Calculated properties

r²SCAN+rVV10 predicts that K2RuF6 in C2/m has a volume per atom of 14.1 Å3/atom. HSE06 predicts that PtFe2CaO6 in C2/c, monoclinic has a volume per atom of 12.3 Å3/atom.